DFT results

DD-RSH-CAM gives Fe on C's site in 3C-SiC (F-43m) (remark: less sure for a partly filled d or f shell; this method missed its lab check) an ε(3+/2+) − E_v of 1.05 eV, an E_c − ε(3+/2+) of 1.39 eV, an ε(2+/+) − E_v of 1.60 eV and an E_c − ε(2+/+) of 0.84 eV. dielectric-dependent range-separated hybrid r2SCAN predicts that Cl on S's site in free-standing monolayer 1T-ZrS2 (remark: a shallow level, mostly set by the cell's size; depends on the cell's size; such values missed their lab check) has an ε(+/0) − E_v of 2.21 eV, an E_c − ε(+/0) of 0.65 eV and a position of the +1/0 defect transition level relative to E_vac of -5.30 eV. r2SCAN+rVV10 predicts that W-for-Se substitution in a suspended 2H Janus WSSe monolayer (remark: such values missed their lab check) has an ε(2+/+) − E_v of -0.59 eV, an E_c − ε(2+/+) of 2.44 eV, a position of the +2/+1 defect transition level relative to E_vac of -6.26 eV, an ε(+/0) − E_v of 0.66 eV, an E_c − ε(+/0) of 1.19 eV and a position of the +1/0 defect transition level relative to E_vac of -5.00 eV. r2SCAN+rVV10 gives complex of Hf_W and a nearby H adatom in unsupported monolayer 2H-WSe2 (remark: depends on the cell's size; the same atoms are lower as another defect; such values missed their lab check) an ε(+/0) − E_v of -0.25 eV, an E_c − ε(+/0) of 1.95 eV and a position of the +1/0 defect transition level relative to E_vac of -5.59 eV. DD-RSH-CAM predicts that titanium-site cobalt in tausonite (TiSrO3) (remark: less sure for a partly filled d or f shell; a charge may not be stable; this method missed its lab check) has an ε(2+/+) − E_v of 0.85 eV and an E_c − ε(2+/+) of 3.42 eV. r2SCAN+rVV10 with HSE06 band edges predicts that oxygen at an interstitial site in rhombohedral Sb2Te3 (#166) (remark: an unsure finite-size correction; a lower state may be missing; spin-orbit coupling matters here, and is left out; this method missed its lab check) has an ε(0/2-) − E_v of 0.04 eV and an E_c − ε(0/2-) of 0.39 eV. HSE06 on r2SCAN geometries predicts that Sc_i in a-SiCN:H ([H] = 39 at.%) (lowest-energy site per supercell, averaged over supercells) (remark: not checked against measurements; the glass is a bond-switching model) has an ε(3+/+) − E_v of 0.65 eV and an ε(+/0) − E_v of 3.22 eV. G0W0 from r2SCAN + r2SCAN relaxation energies gives interstitial Ag in ZrO2 (Pca21) (remark: a lower state may be missing; less sure for a partly filled d or f shell; the carriers may be the host's own; the host's gap may be too narrow; not converged with the cell's size; not checked against measurements) an ε(3+/2+) − E_v of 0.74 eV, an ε(2+/+) − E_v of 1.20 eV and an ε(+/-) − E_v of 4.34 eV. hybrid DFT (HSE06) predicts that interstitial N in ZnTe (F-43m) (remark: a lower state may be missing; spin-orbit coupling matters here, and is left out; this method missed its lab check) has an ε(+/0) − E_v of 0.32 eV, an E_c − ε(+/0) of 2.00 eV, an ε(0/-) − E_v of 1.06 eV and an E_c − ε(0/-) of 1.26 eV. G0W0 from r2SCAN + r2SCAN relaxation energies gives ruthenium at an interstitial site in rutile SnO2 (#136) (remark: a lower state may be missing; less sure for a partly filled d or f shell; an unsure finite-size correction; the host's gap may be too narrow; a doubtful quasiparticle; not converged with the cell's size; not checked against measurements) an ε(3+/2+) − E_v of 2.09 eV. r2SCAN+rVV10 with spin–orbit coupling predicts that Zr on Se's site in free-standing monolayer 1T-ZrSe2 (remark: a shallow level, mostly set by the cell's size; depends on the cell's size; the same atoms are lower as another defect; such values missed their lab check) has an ε(+/0) − E_v of 0.56 eV, an E_c − ε(+/0) of 0.13 eV and a position of the +1/0 defect transition level relative to E_vac of -5.28 eV. r2SCAN with HSE06 band edges gives silicon at an interstitial site in B4C (#8) (remark: a lower state may be missing; the guest may have taken a host atom's site; an unsure finite-size correction; the host's gap may be too narrow) an ε(2+/0) − E_v of 0.94 eV and an E_c − ε(2+/0) of 2.85 eV. DD-RSH-CAM predicts that titanium at an interstitial site in HfO2 (#29) (remark: a lower state may be missing; less sure for a partly filled d or f shell; this method missed its lab check) has an ε(4+/3+) − E_v of 3.20 eV, an E_c − ε(4+/3+) of 3.90 eV, an ε(3+/2+) − E_v of 4.14 eV, an E_c − ε(3+/2+) of 2.96 eV, an ε(0/2-) − E_v of 6.32 eV and an E_c − ε(0/2-) of 0.78 eV. hybrid DFT (HSE06) gives tantalum-site gallium in ferroelectric TaLiO3 (remark: the host's gap is unsure) an ε(3+/2-) − E_v of 1.50 eV and an E_c − ε(3+/2-) of 3.98 eV. r2SCAN with HSE06 band edges predicts that tungsten at an interstitial site in Si2ON2 (#36) (remark: a lower state may be missing; spin-orbit coupling matters here, and is left out; less sure for a partly filled d or f shell; a charge may not be stable; the host's gap may be too narrow) has an ε(+/0) − E_v of 3.13 eV and an E_c − ε(+/0) of 3.48 eV. hybrid DFT (HSE06) gives gallium-site manganese in CuAu-ordered AlGaAs2 (#115) (ordered alloy) (remark: may be too deep; less sure for a partly filled d or f shell; this method missed its lab check) an ε(0/-) − E_v of 0.28 eV and an E_c − ε(0/-) of 1.56 eV. r2SCAN+rVV10 with HSE06 band edges predicts that selenium-site oxygen in alpha-GeSe (remark: a charge may not be stable) has an ε(0/2-) − E_v of 1.34 eV and an E_c − ε(0/2-) of 0.02 eV. DD-RSH-CAM gives aluminum-site cobalt in Al3YN4 (#8) (ordered compound, not a random alloy, Wyckoff site 2a, 4 × N at d_avg = 1.96 Å) (remark: less sure for a partly filled d or f shell; this method missed its lab check) an ε(2+/0) − E_v of 0.71 eV, an E_c − ε(2+/0) of 3.56 eV, an ε(0/-) − E_v of 1.47 eV and an E_c − ε(0/-) of 2.80 eV. hybrid DFT (HSE06) gives scandium-site iron in Al7ScN8 (#8) (ordered alloy) (remark: less sure for a partly filled d or f shell; a charge may not be stable; the host's gap may be too narrow; this method missed its lab check) an ε(2+/+) − E_v of 0.13 eV and an E_c − ε(2+/+) of 5.25 eV. r2SCAN+rVV10 with HSE06 band edges predicts that Ge on As's site in monoclinic As2Se3 (P21/c) (on the 4e site with 3 Se neighbours at a mean 2.42 Å) (remark: a charge may not be stable; this method missed its lab check) has an ε(+/0) − E_v of 0.72 eV, an E_c − ε(+/0) of 1.27 eV, an ε(0/-) − E_v of 0.76 eV and an E_c − ε(0/-) of 1.24 eV. hybrid DFT (HSE06) gives boron-site arsenic in hexagonal BN (remark: the host's gap may be too narrow) an ε(0/2-) − E_v of 5.19 eV and an E_c − ε(0/2-) of 0.32 eV. hybrid DFT (HSE06) gives oxygen-site boron in hexagonal La2O3 (site 1a, local environment La: 6, O: 6, mean bond length at the site 2.94 Å) (remark: r2SCAN misplaces the host's 4f levels; the host's gap may be too narrow) an ε(3+/+) − E_v of 3.55 eV, an E_c − ε(3+/+) of 1.73 eV, an ε(+/-) − E_v of 3.80 eV, an E_c − ε(+/-) of 1.47 eV, an ε(-/2-) − E_v of 4.21 eV and an E_c − ε(-/2-) of 1.06 eV. dielectric-dependent range-separated hybrid r2SCAN gives I on Se's site in free-standing monolayer 1T-PtSe2 (remark: such values missed their lab check) an ε(+/0) − E_v of 1.24 eV, an E_c − ε(+/0) of 1.23 eV, a position of the +1/0 defect transition level relative to E_vac of -5.20 eV, an ε(0/-) − E_v of 2.12 eV, an E_c − ε(0/-) of 0.35 eV and a position of the 0/-1 defect transition level relative to E_vac of -4.32 eV. DFT (r2SCAN) predicts that nitrogen-site germanium in β-Si3N4 (#176) (on N bonded to 3 Si at 1.74 Å on average, magnetization 1 μB per cell at charge -2 and 0 μB per cell at charge -3) (remark: it has rearranged away from the named sites; one charge is never the lowest (negative U); this method missed its lab check) has an ε(2-/3-) − E_v of 4.53 eV and an E_c − ε(2-/3-) of 0.46 eV.